DFT results

Formula, Space group, Functional, Average volume per atom [Å^3/atom]
AlCu8, I4/mmm, r²SCAN, 12
FeGaMnMo, F-43m, GGA-PBEsol, 12
MnFeAu8Zn6, I4/mmm, GGA-PBEsol, 15
SSb2SeTe, C2/m, LDA, 27
Al2TiW5, P-4m2, r²SCAN, 15
Al3GaS2Se4, P1, PET-MAD-S 1.6 (machine-learned potential), 24
Ag2MgS4Si, Fmm2, LDA, 20
Cs2InBr5, I4mm, r²SCAN, 42
B2BiKO6, P-1, HSE, 14
Ag2Ca3F8, P2/m, GGA-PBEsol, 18
In2NZn, Cmcm, GGA-PBEsol, 17
ordered Li2RhAl0.5Ga0.5, P-4m2, optB88-vdW, 13
Ag2GeIn2O6, C2/m, HSE, 15
ordered Zn1.5Cd1.5BPO7, P1, GGA-PBEsol, 12
Ca2Hf3O8, C2/m, r²SCAN, 14
HfNiRhZn, I-4m2, r²SCAN, 14